Calculated properties

Within DFT (PBEsol), the (010) surface of TbTaO4 in C2/c (10.9 Å film) is found to have a surface energy per unit area of 1.4 J m⁻².

Within r2SCAN meta-GGA, the (100) surface of CaLaZn in I4mm (5.4 Å film) is found to have a surface energy per unit area of 0.9 J m⁻².

Within r2SCAN meta-GGA, the (100) tetragonal Cu2MgS4Si surface in No. 121 (5.4 Å film) is found to have a surface energy per unit area of 1.0 J m⁻².

Within DFT (PBEsol), the (100) orthorhombic AlLaZn surface in No. 44 (6.9 Å film) is found to have a surface energy per unit area of 1.2 J m⁻².

Within r²SCAN+rVV10, the (001) tetragonal CoSn4 surface in No. 142 (5.8 Å film) is found to have a surface energy per unit area of 0.8 J m⁻².

the (110) tetragonal Cu2STe surface in No. 122 (5.8 Å film) was studied in BEEF-vdW, where its surface energy per unit area equals 0.4 J m⁻².

Within DFT-LDA, the (110) orthorhombic O4SnSr2 surface in No. 64 (13.0 Å film) (remark: doubtful: it includes the strain energy of another functional's geometry) is found to have a surface energy per unit area of 1.3 J m⁻².

Within r2SCAN meta-GGA, the (010) orthorhombic N2OTi2 surface in No. 36 (6.0 Å film) is found to have a surface energy per unit area of 1.5 J m⁻².

the (010) monoclinic CrCu2Na2Te4 surface in No. 12 (5.9 Å film) was studied in HSE06 hybrid DFT (remark: doubtful: it includes the strain energy of another functional's geometry), where its surface energy per unit area equals 0.3 J m⁻².

Within DFT (PBEsol), the (0001) surface of Li2ZnSi in P63/mmc (8.1 Å film) is found to have a surface energy per unit area of 0.4 J m⁻².

Within OFR2, the (100) orthorhombic Au3Sn2 surface in No. 43 (8.6 Å film) (remark: doubtful: it includes the strain energy of another functional's geometry) is found to have a surface energy per unit area of 0.6 J m⁻².

Within HSE06 hybrid DFT, the (110) surface of CsBH4 in F-43m (12.8 Å film) is found to have a surface energy per unit area of 0.2 J m⁻².

The (001) surface of La2IrRhB2N2 in P-4m2 (7.5 Å film) was studied in optB88-vdW (remark: doubtful: it includes the strain energy of another functional's geometry), where its surface energy per unit area equals 1.2 J m⁻².

Within mBEEF, the (0001) rhombohedral AuPd3Sb8 surface in No. 148 (11.3 Å film) (remark: doubtful: it includes the strain energy of another functional's geometry) is found to have a surface energy per unit area of 0.9 J m⁻².

Within PET-MAD-S 1.6 (machine-learned potential), the (101) surface of TaMoN in P4/nmm (11.4 Å film) is found to have a surface energy per unit area of 3.4 J m⁻².

the (100) D0a NbPt3 surface (9.1 Å film) was studied in PET-MAD-S 1.6 (machine-learned potential), where its surface energy per unit area equals 2.0 J m⁻².

Within MACE-MPA-0 (machine-learned potential), the (110) cubic Fe2GeHf surface in No. 225 (8.4 Å film) is found to have a surface energy per unit area of 1.8 J m⁻².

the (11-20) hexagonal In5Sr surface in No. 191 (10.3 Å film) was studied in BLYP (remark: doubtful: it includes the strain energy of another functional's geometry), where its surface energy per unit area equals 0.3 J m⁻².

Within DFT (PBEsol), the (11-20) trigonal CF2N2Sr2 surface in No. 164 (4.0 Å film) is found to have a surface energy per unit area of 0.5 J m⁻².

Within r²SCAN+SOC, the (001) tetragonal Pt8Te surface in No. 139 (7.9 Å film) (remark: doubtful: it includes the strain energy of another functional's geometry) is found to have a surface energy per unit area of 1.6 J m⁻².

Within rev-vdW-DF2, the (010) monoclinic AgCuO2 surface in No. 14 (6.5 Å film) (remark: doubtful: it includes the strain energy of another functional's geometry) is found to have a surface energy per unit area of 1.4 J m⁻².

Within BLYP, the (010) monoclinic HfSe3Tl2 surface in No. 11 (7.9 Å film) (remark: doubtful: it includes the strain energy of another functional's geometry) is found to have a surface energy per unit area of 0.0 J m⁻².

Within DFT (PBEsol), the (100) surface of SrCuSF in P4/nmm (5.8 Å film) is found to have a surface energy per unit area of 0.7 J m⁻².

Within r2SCAN meta-GGA, the (100) tetragonal NNbO2Sr surface in No. 108 (11.1 Å film) is found to have a surface energy per unit area of 1.3 J m⁻².